Relaxed structures from a DFT study of the etch step *TaOCl2 + *Cl → TaOCl3(g) (the Ta is an adatom, and takes Cl from the terrace) on Ta(110) with 3.3 Cl per nm² on its terrace

They can include metastable forms and reference structures, such as a clean host or a free molecule. Learned potentials proposed many of the starting structures, and made any amorphous part.

A slab (Cl6OTa65), relaxed in r2SCAN+rVV10 with the first 32 atoms held:
72
Lattice="11.4097 0 0 -3.8032 10.7572 0 0 0 25" pbc="T T F"
Ta 0.951 1.345 6
Ta 3.803 1.345 6
Ta 6.656 1.345 6
Ta 9.508 1.345 6
Ta 0 4.034 6
Ta 2.852 4.034 6
Ta 5.705 4.034 6
Ta 8.557 4.034 6
Ta -0.951 6.723 6
Ta 1.902 6.723 6
Ta 4.754 6.723 6
Ta 7.606 6.723 6
Ta -1.902 9.412 6
Ta 0.951 9.412 6
Ta 3.803 9.412 6
Ta 6.656 9.412 6
Ta 0 0 8.329
Ta 2.852 0 8.329
Ta 5.705 0 8.329
Ta 8.557 0 8.329
Ta -0.951 2.689 8.329
Ta 1.902 2.689 8.329
Ta 4.754 2.689 8.329
Ta 7.606 2.689 8.329
Ta -1.902 5.379 8.329
Ta 0.951 5.379 8.329
Ta 3.803 5.379 8.329
Ta 6.656 5.379 8.329
Ta -2.852 8.068 8.329
Ta 0 8.068 8.329
Ta 2.852 8.068 8.329
Ta 5.705 8.068 8.329
Ta 0.956 1.318 10.574
Ta 6.654 1.338 10.603
Ta -0.026 4.028 10.621
Ta 2.866 4.048 10.617
Ta -0.959 6.728 10.598
Ta 4.761 6.732 10.599
Ta -1.882 9.419 10.629
Ta 3.792 9.415 10.633
Ta 3.82 1.343 10.675
Ta 9.504 1.363 10.707
Ta 5.714 4.033 10.66
Ta 8.554 4.041 10.671
Ta 1.901 6.725 10.676
Ta 7.601 6.708 10.692
Ta 0.956 9.403 10.675
Ta 6.661 9.416 10.668
Ta 1.851 2.584 12.769
Ta 3.877 5.423 12.848
Ta 0.113 0.047 12.897
Ta 5.782 0.043 12.915
Ta 7.545 2.622 12.865
Ta 0.957 5.322 12.929
Ta -1.828 5.472 12.894
Ta -0.112 8.001 12.912
Ta 5.621 8.044 12.879
Ta -2.838 8.13 12.94
Ta -0.938 10.705 12.908
Ta -0.942 2.765 13.019
Ta 6.64 5.312 12.993
Ta 2.872 8.151 12.962
Ta 4.744 10.697 12.958
Ta 4.771 2.741 13.155
O 2.383 5.601 14.425
Cl 8.582 4.018 14.722
Cl 10.041 0.872 14.79
Cl 7.105 7.17 14.776
Cl 1.177 9.182 14.752
Ta 2.612 3.787 15.02
Cl 4.628 2.576 15.662
Cl 1.343 3.109 16.844

A slab (Cl6OTa65), relaxed in r2SCAN+rVV10 with the first 32 atoms held:
72
Lattice="11.4097 0 0 -3.8032 10.7572 0 0 0 25" pbc="T T F"
Ta 0.951 1.345 6
Ta 3.803 1.345 6
Ta 6.656 1.345 6
Ta 9.508 1.345 6
Ta 0 4.034 6
Ta 2.852 4.034 6
Ta 5.705 4.034 6
Ta 8.557 4.034 6
Ta -0.951 6.723 6
Ta 1.902 6.723 6
Ta 4.754 6.723 6
Ta 7.606 6.723 6
Ta -1.902 9.412 6
Ta 0.951 9.412 6
Ta 3.803 9.412 6
Ta 6.656 9.412 6
Ta 0 0 8.329
Ta 2.852 0 8.329
Ta 5.705 0 8.329
Ta 8.557 0 8.329
Ta -0.951 2.689 8.329
Ta 1.902 2.689 8.329
Ta 4.754 2.689 8.329
Ta 7.606 2.689 8.329
Ta -1.902 5.379 8.329
Ta 0.951 5.379 8.329
Ta 3.803 5.379 8.329
Ta 6.656 5.379 8.329
Ta -2.852 8.068 8.329
Ta 0 8.068 8.329
Ta 2.852 8.068 8.329
Ta 5.705 8.068 8.329
Ta 0.943 1.335 10.597
Ta 6.673 1.337 10.598
Ta 2.836 4.018 10.61
Ta 5.733 4.037 10.618
Ta -0.954 6.744 10.605
Ta 1.88 6.741 10.648
Ta 4.742 6.738 10.586
Ta -1.892 9.424 10.643
Ta 3.784 9.402 10.631
Ta 3.806 1.338 10.666
Ta 9.511 1.353 10.686
Ta -0.025 4.045 10.671
Ta 8.559 4.034 10.682
Ta 7.602 6.712 10.703
Ta 0.951 9.426 10.677
Ta 6.648 9.403 10.654
Ta 1.824 2.621 12.845
Ta 3.834 5.461 12.797
Ta 0.074 0.011 12.876
Ta 5.825 0.052 12.912
Ta 7.546 2.601 12.901
Ta 4.761 2.725 12.915
Ta -1.856 5.499 12.866
Ta -0.07 8.028 12.935
Ta 5.587 8.035 12.889
Ta 2.819 8.093 12.929
Ta 4.743 10.702 12.943
Ta 2.839 0.01 12.976
Ta 10.427 2.733 13.033
Ta 6.636 5.306 13.013
Ta 0.966 5.394 12.986
Ta -2.846 8.137 12.956
O 3.329 2.327 14.364
Cl 8.605 4.033 14.727
Cl 10.03 0.846 14.805
Cl 7.062 7.19 14.781
Cl 0.667 9.705 14.761
Cl 0.715 3.745 15.038
Ta 3.179 4.196 14.986
Cl 4.144 5.284 16.769

A slab (Cl6OTa65), relaxed in r2SCAN+rVV10 with the first 32 atoms held:
72
Lattice="11.4097 0 0 -3.8032 10.7572 0 0 0 25" pbc="T T F"
Ta 0.951 1.345 6
Ta 3.803 1.345 6
Ta 6.656 1.345 6
Ta 9.508 1.345 6
Ta 0 4.034 6
Ta 2.852 4.034 6
Ta 5.705 4.034 6
Ta 8.557 4.034 6
Ta -0.951 6.723 6
Ta 1.902 6.723 6
Ta 4.754 6.723 6
Ta 7.606 6.723 6
Ta -1.902 9.412 6
Ta 0.951 9.412 6
Ta 3.803 9.412 6
Ta 6.656 9.412 6
Ta 0 0 8.329
Ta 2.852 0 8.329
Ta 5.705 0 8.329
Ta 8.557 0 8.329
Ta -0.951 2.689 8.329
Ta 1.902 2.689 8.329
Ta 4.754 2.689 8.329
Ta 7.606 2.689 8.329
Ta -1.902 5.379 8.329
Ta 0.951 5.379 8.329
Ta 3.803 5.379 8.329
Ta 6.656 5.379 8.329
Ta -2.852 8.068 8.329
Ta 0 8.068 8.329
Ta 2.852 8.068 8.329
Ta 5.705 8.068 8.329
Ta 0.917 1.337 10.575
Ta 3.803 1.329 10.634
Ta 6.671 1.355 10.598
Ta 9.506 1.351 10.614
Ta 2.851 4.046 10.59
Ta -0.963 6.742 10.62
Ta 1.889 6.739 10.637
Ta 4.755 6.703 10.634
Ta 7.615 6.721 10.632
Ta 5.726 4.031 10.662
Ta 8.548 4.042 10.688
Ta -0.016 4.057 10.658
Ta -1.888 9.42 10.704
Ta 0.946 9.414 10.676
Ta 3.787 9.395 10.695
Ta 6.66 9.41 10.65
Ta 1.734 2.667 12.749
Ta 5.797 0.072 12.845
Ta 8.608 0.022 12.932
Ta -0.02 0.112 12.886
Ta 4.736 2.602 12.95
Ta 10.384 2.681 12.917
Ta 3.79 5.404 12.897
Ta 6.688 5.418 12.924
Ta -1.92 5.5 12.948
Ta -0.064 8.02 12.907
Ta 5.731 7.998 12.864
Ta 7.601 2.577 12.957
Ta 0.955 5.433 13.047
Ta 2.811 7.991 13
Ta 8.523 8.07 12.978
Ta 2.926 0.123 13.064
O 3.189 2.041 14.28
Cl 0.871 9.545 14.743
Cl 8.916 3.825 14.79
Cl 4.38 9.065 14.77
Cl -2.551 9.828 14.824
Ta 2.66 3.937 14.883
Cl 5.25 4.312 14.902
Cl 0.874 5.185 15.754

A slab (Cl3Ta64), relaxed in r2SCAN+rVV10 with the first 32 atoms held:
67
Lattice="11.4097 0 0 -3.8032 10.7572 0 0 0 25" pbc="T T F"
Ta 0.951 1.345 6
Ta 3.803 1.345 6
Ta 6.656 1.345 6
Ta 9.508 1.345 6
Ta 0 4.034 6
Ta 2.852 4.034 6
Ta 5.705 4.034 6
Ta 8.557 4.034 6
Ta -0.951 6.723 6
Ta 1.902 6.723 6
Ta 4.754 6.723 6
Ta 7.606 6.723 6
Ta -1.902 9.412 6
Ta 0.951 9.412 6
Ta 3.803 9.412 6
Ta 6.656 9.412 6
Ta 0 0 8.329
Ta 2.852 0 8.329
Ta 5.705 0 8.329
Ta 8.557 0 8.329
Ta -0.951 2.689 8.329
Ta 1.902 2.689 8.329
Ta 4.754 2.689 8.329
Ta 7.606 2.689 8.329
Ta -1.902 5.379 8.329
Ta 0.951 5.379 8.329
Ta 3.803 5.379 8.329
Ta 6.656 5.379 8.329
Ta -2.852 8.068 8.329
Ta 0 8.068 8.329
Ta 2.852 8.068 8.329
Ta 5.705 8.068 8.329
Ta 0.945 1.349 10.634
Ta 6.652 1.333 10.612
Ta 3.792 1.352 10.634
Ta 9.514 1.361 10.628
Ta -0.005 4.031 10.65
Ta 2.849 4.038 10.643
Ta 5.711 4.034 10.648
Ta -0.944 6.727 10.599
Ta 1.894 6.717 10.619
Ta 4.756 6.72 10.648
Ta 7.612 6.717 10.644
Ta -1.902 9.419 10.645
Ta 8.56 4.035 10.681
Ta 0.958 9.416 10.705
Ta 3.798 9.406 10.689
Ta 6.654 9.409 10.666
Ta 4.718 2.704 12.843
Ta 8.526 8.069 12.843
Ta 0.025 0.029 12.878
Ta 2.809 0.058 12.903
Ta 8.603 0.069 12.918
Ta 7.536 2.595 12.927
Ta 1.87 2.679 12.884
Ta 10.459 2.67 12.895
Ta 0.966 5.382 12.876
Ta 3.831 5.381 12.871
Ta 6.663 5.4 12.918
Ta -1.812 5.463 12.922
Ta -0.028 7.997 12.942
Ta 2.821 7.958 12.918
Ta 5.717 8.008 12.923
Ta 5.727 0.095 12.955
Cl 8.36 4.182 14.712
Cl 4.107 9.182 14.73
Cl 0.483 9.727 14.755

A slab (Cl6OTa65), relaxed in r2SCAN+rVV10 with the first 32 atoms held:
72
Lattice="11.4097 0 0 -3.8032 10.7572 0 0 0 25" pbc="T T F"
Ta 0.951 1.345 6
Ta 3.803 1.345 6
Ta 6.656 1.345 6
Ta 9.508 1.345 6
Ta 0 4.034 6
Ta 2.852 4.034 6
Ta 5.705 4.034 6
Ta 8.557 4.034 6
Ta -0.951 6.723 6
Ta 1.902 6.723 6
Ta 4.754 6.723 6
Ta 7.606 6.723 6
Ta -1.902 9.412 6
Ta 0.951 9.412 6
Ta 3.803 9.412 6
Ta 6.656 9.412 6
Ta 0 0 8.329
Ta 2.852 0 8.329
Ta 5.705 0 8.329
Ta 8.557 0 8.329
Ta -0.951 2.689 8.329
Ta 1.902 2.689 8.329
Ta 4.754 2.689 8.329
Ta 7.606 2.689 8.329
Ta -1.902 5.379 8.329
Ta 0.951 5.379 8.329
Ta 3.803 5.379 8.329
Ta 6.656 5.379 8.329
Ta -2.852 8.068 8.329
Ta 0 8.068 8.329
Ta 2.852 8.068 8.329
Ta 5.705 8.068 8.329
Ta 3.784 1.329 10.617
Ta 9.514 1.338 10.648
Ta 2.846 4.024 10.616
Ta 8.568 4.047 10.635
Ta 1.87 6.715 10.617
Ta 7.617 6.734 10.619
Ta 4.77 6.756 10.633
Ta 0.925 9.419 10.61
Ta 3.815 9.444 10.571
Ta 6.635 9.39 10.639
Ta 0.936 1.341 10.674
Ta 6.654 1.354 10.696
Ta 5.725 4.019 10.652
Ta 0.009 4.061 10.697
Ta -0.964 6.739 10.717
Ta -1.931 9.42 10.67
Ta 3.822 5.353 12.84
Ta 2.841 8.106 12.772
Ta 5.592 0.01 12.931
Ta 2.81 0.054 12.886
Ta 4.711 2.605 12.88
Ta -0.951 2.703 12.882
Ta 1.957 2.731 12.943
Ta 6.739 5.405 12.859
Ta 8.425 8.09 12.918
Ta 4.75 10.691 12.883
Ta 7.73 2.753 12.961
Ta 9.491 5.321 12.974
Ta -0.027 8.191 12.991
Ta 7.482 10.653 12.959
Ta 1.075 5.403 13.086
Ta 5.639 8.092 13.178
O 1.417 7.368 14.227
Cl 7.084 1.013 14.749
Cl 0.692 1.488 14.741
Cl 5.4 4.227 14.694
Cl -1.581 7.071 14.799
Ta 3.095 6.643 15.006
Cl 1.466 4.911 15.679
Cl 5.206 7.593 15.723

A slab (Cl6OTa65), relaxed in r2SCAN+rVV10 with the first 32 atoms held:
72
Lattice="11.4097 0 0 -3.8032 10.7572 0 0 0 25" pbc="T T F"
Ta 0.951 1.345 6
Ta 3.803 1.345 6
Ta 6.656 1.345 6
Ta 9.508 1.345 6
Ta 0 4.034 6
Ta 2.852 4.034 6
Ta 5.705 4.034 6
Ta 8.557 4.034 6
Ta -0.951 6.723 6
Ta 1.902 6.723 6
Ta 4.754 6.723 6
Ta 7.606 6.723 6
Ta -1.902 9.412 6
Ta 0.951 9.412 6
Ta 3.803 9.412 6
Ta 6.656 9.412 6
Ta 0 0 8.329
Ta 2.852 0 8.329
Ta 5.705 0 8.329
Ta 8.557 0 8.329
Ta -0.951 2.689 8.329
Ta 1.902 2.689 8.329
Ta 4.754 2.689 8.329
Ta 7.606 2.689 8.329
Ta -1.902 5.379 8.329
Ta 0.951 5.379 8.329
Ta 3.803 5.379 8.329
Ta 6.656 5.379 8.329
Ta -2.852 8.068 8.329
Ta 0 8.068 8.329
Ta 2.852 8.068 8.329
Ta 5.705 8.068 8.329
Ta 0.943 1.356 10.626
Ta 3.797 1.356 10.608
Ta -0.004 4.04 10.649
Ta 2.847 4.038 10.633
Ta 8.552 4.015 10.613
Ta 1.878 6.731 10.633
Ta 4.77 6.717 10.616
Ta 0.936 9.434 10.598
Ta 3.815 9.426 10.637
Ta 6.672 9.412 10.61
Ta 6.646 1.349 10.692
Ta 9.495 1.326 10.659
Ta 5.72 4.022 10.689
Ta -0.946 6.731 10.684
Ta 7.649 6.707 10.652
Ta -1.902 9.408 10.689
Ta 1.857 2.748 12.838
Ta 5.831 8.069 12.819
Ta 5.572 0.012 12.924
Ta 11.346 0.013 12.887
Ta 2.863 0.076 12.944
Ta 4.672 2.643 12.925
Ta 10.462 2.644 12.866
Ta 7.704 2.699 12.945
Ta 9.516 5.24 12.92
Ta 0.952 5.426 12.922
Ta 3.721 5.383 12.903
Ta 2.857 8.109 12.866
Ta 0.065 8.193 12.908
Ta 6.741 5.364 13.008
Ta -2.789 8.015 13.031
Ta 4.769 10.647 13.006
O 4.339 8.737 14.258
Cl -0.894 6.717 14.739
Cl 7.014 1.017 14.788
Cl -2.417 9.872 14.797
Cl 5.213 4.322 14.854
Ta 4.388 6.898 15.015
Cl 6.909 7.103 15.07
Cl 3.049 6.45 16.837

A slab (Cl6OTa65), relaxed in r2SCAN+rVV10 with the first 32 atoms held:
72
Lattice="11.4097 0 0 -3.8032 10.7572 0 0 0 25" pbc="T T F"
Ta 0.951 1.345 6
Ta 3.803 1.345 6
Ta 6.656 1.345 6
Ta 9.508 1.345 6
Ta 0 4.034 6
Ta 2.852 4.034 6
Ta 5.705 4.034 6
Ta 8.557 4.034 6
Ta -0.951 6.723 6
Ta 1.902 6.723 6
Ta 4.754 6.723 6
Ta 7.606 6.723 6
Ta -1.902 9.412 6
Ta 0.951 9.412 6
Ta 3.803 9.412 6
Ta 6.656 9.412 6
Ta 0 0 8.329
Ta 2.852 0 8.329
Ta 5.705 0 8.329
Ta 8.557 0 8.329
Ta -0.951 2.689 8.329
Ta 1.902 2.689 8.329
Ta 4.754 2.689 8.329
Ta 7.606 2.689 8.329
Ta -1.902 5.379 8.329
Ta 0.951 5.379 8.329
Ta 3.803 5.379 8.329
Ta 6.656 5.379 8.329
Ta -2.852 8.068 8.329
Ta 0 8.068 8.329
Ta 2.852 8.068 8.329
Ta 5.705 8.068 8.329
Ta 0.937 1.348 10.626
Ta 3.8 1.359 10.618
Ta 8.56 4.005 10.605
Ta 4.752 6.703 10.606
Ta 7.65 6.707 10.619
Ta 0.939 9.431 10.605
Ta 3.8 9.423 10.64
Ta 6.667 9.423 10.596
Ta 6.662 1.344 10.696
Ta 9.505 1.331 10.654
Ta 0.003 4.039 10.653
Ta 2.863 4.046 10.657
Ta 5.721 4.01 10.673
Ta -0.939 6.728 10.682
Ta 1.875 6.734 10.663
Ta -1.904 9.409 10.695
Ta 1.865 2.71 12.841
Ta 5.863 8.072 12.761
Ta 5.588 0 12.925
Ta -0.934 2.652 12.864
Ta 4.684 2.653 12.936
Ta 9.496 5.245 12.919
Ta 3.794 5.358 12.923
Ta 6.738 5.388 12.922
Ta 2.855 8.132 12.941
Ta 0.03 8.203 12.889
Ta 7.548 10.746 12.897
Ta 2.86 0.081 12.962
Ta 7.727 2.689 12.951
Ta 0.959 5.394 12.959
Ta -2.822 7.986 13.008
Ta 4.776 10.652 13.013
O 4.385 8.774 14.273
Cl -0.845 6.68 14.728
Cl 7.019 1.013 14.792
Cl 5.333 4.335 14.843
Cl -2.412 9.803 14.791
Cl 2.541 6.431 15.005
Ta 4.987 7.007 14.981
Cl 6.319 7.041 16.879
